Computed values

zinc monoxide (ZnO) (P3m1) / r²SCAN / enthalpy of formation -1.63 eV per atom; vs experiment: ZnO (zincite, P63mc): formation enthalpy -348.3 kJ/mol, or -1.805 eV/atom (298 K)
Cs2HoYSe4 (P2/m) / r2SCAN+rVV10 / enthalpy of formation -2.04 eV per atom
Ra2La3Cu2AmO10 (Amm2) / r2SCAN+U / enthalpy of formation -2.85 eV per atom
KBiCrCl6 (C2/c) / r2SCAN+U+rVV10 / enthalpy of formation -1.46 eV per atom
SrPd3Te (I4mm) / r²SCAN / enthalpy of formation -0.64 eV per atom
NaTlZnI4 (P21/m) / r2SCAN+rVV10 / enthalpy of formation -0.90 eV per atom
Y2PdZn (P4/mmm) / r²SCAN / enthalpy of formation -0.63 eV per atom
Ba10Y5Cu15O34 (P-1) / r²SCAN / enthalpy of formation -2.07 eV per atom
Rh3Zn (Cmmm) / r²SCAN / enthalpy of formation -0.16 eV per atom
Mn14CoRu (Cmmm) / r²SCAN / enthalpy of formation -0.05 eV per atom
YSc5Pd4 (P4/mmm) / r²SCAN / enthalpy of formation -0.70 eV per atom
Cs2PaI5Cl (I4mm) / r2SCAN+rVV10 / enthalpy of formation -1.66 eV per atom